Computed values

formula & case & functional & remark & result \\
\hline
amorphous InGaZnO$_{4}$ surface bearing 6.9 OH groups per nm² & reaction [C6H6N]* + HfCl4 → Cl* + [C6H6N]HfCl3 at a full inhibitor layer of aniline (bound by aniline + OH* → C6H6N* + H2O; 4.3 per nm²), 1.16 nm² periodic slab, gas held at 10 Pa & transition-state theory on r²SCAN+rVV10 & not checked against measurements; one patch of a glass that a learned potential made; the slab has a lower form; with estimated vibrations & lg(r$_{net}$ / s⁻¹) per site, competing pathways excluded, T = 150 °C -9.5; lg(r$_{net}$ / s⁻¹) per site, competing pathways excluded, T = 250 °C -7.9; lg(r$_{net}$ / s⁻¹) per site, competing pathways excluded, T = 350 °C -6.8 \\
aqueous-phase Ge–O hydrolysis of Ge(OH)$_{3}$-OSiH$_{3}$, a cluster mimicking the oxide on SiGe, with H$_{3}$O⁺ as the acid & 3 additional explicit H₂O, etchant at 1 mol L⁻¹, alternative pathway (associative) rather than the lowest found & r²SCAN-D4/SMD//B3LYP-D4 & this method missed its lab check; probably too high, as the hydronium must stay beside the bond & activation free energy at 25 °C (largest rise from the reactants or any earlier minimum) 58.5 kJ mol⁻¹ \\
homogeneous gas-phase protolytic reaction between IrF$_{6}$ and HCl producing IrClF$_{5}$ and HF & - & CCSD(T)//ωB97X-D3(BJ) & the same calculation in ωB97M-V missed its lab check on transition metals' reaction enthalpies; strong spin-orbit coupling is left out & molar reaction enthalpy Δ$_{r}$H at T = 298 K -39.9 kJ mol⁻¹ \\
bare m-HfO$_{2}$($\bar{1}$11) surface & Si atom (in F3Si; bonded to 3 F, and to O of the surface) of reacted SiF4 (split into F3Si (on Hf and O) and F (on Hf)), surface coverage 0.76 nm⁻² & PBEsol ΔSCF on r²SCAN+rVV10 geometries & its lab check passed, but had no case like this; other products may be lower & binding energy E$_{b}$ of the silicon 2p3/2 level with respect to the vacuum level of the surface without adsorbates (calibrated to one measured line) 109.39 eV \\
As substituting for one Si atom at a depth of 5.0 Å in Ni/Si-terminated NiSi(010) & indices refer to a cell with b < a < c & RPBE on rescaled rev-vdW-DF2 geometries & the same calculation in rev-vdW-DF2 missed its lab check on pure metals & As-on-Si defect formation energy E$_{f}$ (chemical potentials: gas-phase AsH$_{3}$ − 3/2 H$_{2}$ for As, elemental solid for Si) 0.37 eV \\
polar orthorhombic (Pca21) Hf0.75Zr0.25O2 with Sr on 3.12% of the cation sites and compensating vacancies on 1.56% of the O sites & stress-free, one quasi-random Hf23Zr8SrO63 cell & LDA & - & ε$_{r}$^S (static, mean) 22.0; clamped static relative permittivity along a (long axis) 19.7; static dielectric constant along b at fixed strain 23.6; static dielectric constant along the polar c axis at fixed strain 22.8 \\
H$_{2}$* dissociation to 2 H* on CH$_{2}$CHCH$_{2}$/Ir(111) at a coverage of 2.9 CH$_{2}$CHCH$_{2}$/nm² & slab area 1.03 × 10⁻¹⁴ cm² per cell & harmonic transition-state theory on RPBE//rev-vdW-DF2 & the saddle is mainly another motion than the bond's breaking & log10 of the rate constant of the forward reaction in s⁻¹ at 200 °C 10.3; log10 of the rate constant of the forward reaction in s⁻¹ at 300 °C 10.7; log10 of the rate constant of the forward reaction in s⁻¹ at 400 °C 11.0; log10(k$_{rev}$/s⁻¹) at 300 °C, per site at unit coverages 7.3; log10(reaction probability per collision from the gas) at 300 °C, site blocking by the layer ignored -3.5 \\
Au substituting for Se in free-standing monolayer InSe & - & HSE06 & - & stable charge state at midgap Fermi level 1 e; upper limit of the stable charge-state range 1 e; q$_{min}$ (stable charge states) -1 e \\
rutile TiO$_{2}$/SnO$_{2}$ (110) superlattice & alternating 1 and 3 cation layers, stress-free, space group Pm, axes of the ideal rutile cell with a ≤ b & r²SCAN+rVV10 & not checked against measurements & lattice parameter along the a axis 4.722 angstrom; b 4.722 angstrom; lattice constant c 3.145 angstrom; unit-cell volume per formula unit (V/Z) 35.06 Å3; largest departure of a unit-cell angle from 90° 0.5 degrees \\
amorphous In-Ga-O with In:Ga = 3:1 & metal with the most spin at an O vacancy (charge +1) & HSE06 on r²SCAN geometries & not checked against measurements; a learned potential made the glass; this method's Ga and In couplings were 30 to 70% too small in two measured radicals; the isotropic part lacks core polarization; such forms are almost never the stable ones; most sites may ionize in a larger cell & isotropic ¹¹⁵In hyperfine coupling (mean over 6 sites where that is In) 2655 MHz; minimum isotropic ¹¹⁵In hyperfine coupling constant among 6 sites where that atom is In 1012 MHz; ¹¹⁵In isotropic hyperfine constant A$_{iso}$ (highest of the 6 sites at which that atom is In) 5926 MHz; scatter (1σ) of the isotropic ¹¹⁵In hyperfine coupling (over 6 sites where that is In) 1768 MHz \\
gaseous RhBr & - & ωB97M-V//PBE0-D3(BJ) & spin-orbit coupling is treated only roughly & spin multiplicity of the ground state 3 \\
*CF$_{2}$ → *CF + *F over W(110) & - & harmonic transition-state theory on r²SCAN+rVV10//rev-vdW-DF2 & the same calculation in rev-vdW-DF2 missed its lab check on barriers; no saddle, as the path falls straight to the products & log10 of the rate constant of the forward reaction in s⁻¹ at 200 °C 11.2; log10 of the rate constant of the forward reaction in s⁻¹ at 300 °C 11.4; log10 of the rate constant of the forward reaction in s⁻¹ at 400 °C 11.6; log10(k$_{rev}$/s⁻¹) at 300 °C, per site at unit coverages -10.8 \\
wurtzite GaN & Si–vacancy defect pair ($\mathrm{Si_{Ga}}$–$\mathrm{Va_{Ga}}$), charge +1, spin 3/2, about C1 symmetry, nucleus: Ga with 4 N at 1.92 to 1.98 Å, 5.16 Å from the atom with the most spin & DD-PBE0 on HSE06 geometries & a state with opposed spins is lower; the ground state is unsure; the isotropic part lacks core polarization & Fermi contact term for ⁶⁹Ga -36.3 MHz; ⁶⁹Ga anisotropic hyperfine parameter b (A∥ = a + 2b) -0.43 MHz \\
a-Si$_{3}$N$_{4}$ surface bearing 4.3 NH$_{2}$ groups and 4.3 NH groups per nm² & reaction [C2H2N3]* + Hf(NMe2)4 → NMe2* + [C2H2N3]Hf(NMe2)3 (Hf(NMe2)4 = tetrakis(dimethylamido)hafnium) at a full inhibitor layer of 1,2,4-triazole (bound by triazole + NH2* → C2H2N3* + NH3; 3.4 per nm²), 1.16 nm² periodic slab, gas held at 10 Pa & transition-state theory on optB88-vdW//r²SCAN+rVV10 & not checked against measurements; its edge-sharing tetrahedra may be unusually reactive; one patch of a glass that a learned potential made; the slab has a lower form; with estimated vibrations & lg(r$_{net}$ / s⁻¹) per site, competing pathways excluded, T = 150 °C -12.8; lg(r$_{net}$ / s⁻¹) per site, competing pathways excluded, T = 250 °C -11.6; lg(r$_{net}$ / s⁻¹) per site, competing pathways excluded, T = 350 °C -10.8 \\
amorphous TiO$_{2}$ surface bearing 4.1 OH groups per nm² & tetrakis(dimethylamido)titanium adsorbed on a full inhibitor layer of (dimethylamino)trimethylsilane (bound by SiMe3(NMe2) + H* → SiC3H9* + C2H7N; 3.4 per nm²), less one molecule per cell,, 1.46 nm² of surface per supercell & transition-state theory on optB88-vdW//r²SCAN+rVV10 & not checked against measurements; one patch of a glass that a learned potential made; with estimated vibrations & Arrhenius activation energy of molecular desorption at 250 °C 0.97 eV; log10(k$_{des}$/s⁻¹) for molecular desorption at 150 °C 7.3; log10(k$_{des}$/s⁻¹) for molecular desorption at 250 °C 9.5; log10(k$_{des}$/s⁻¹) for molecular desorption at 350 °C 11.0 \\
TiN(111), with a full layer of O in the places of the next N, and H on one O in three & C atom (in C4H12N, which has no bond to the surface; bonded to 3 H and C) of reacted BuNH2 (turned into C4H12N (with H from the slab, with no bond to the surface)), coverage 1.08 per nm² & RPBE ΔSCF on r²SCAN+rVV10 geometries & its lab check passed, but had no case like this; an idealized termination; other products may be lower; the hole is probably overscreened in this small cell; a charge-transfer final state, so the main line may lie higher & C 1s core-level binding energy (CLBE, Fermi-level reference, aligned to one measured peak) 286.13 eV \\